DFT results

Formula, Space group, Method, Formation energy per atom [eV/atom]
ZrSnTe₄, "P3m1, #156", HSE06+D3(BJ), -0.58
TiNbGe, "Pmm2, #25", SevenNet-0 (machine-learned potential), -0.52
Hf₂TiO₆, "C2/m, #12", DFT (PBEsol), -3.32
SrCu₂SiSe₄, "I4̄2m, #121", MACE-MPA-0 (machine-learned potential), -0.72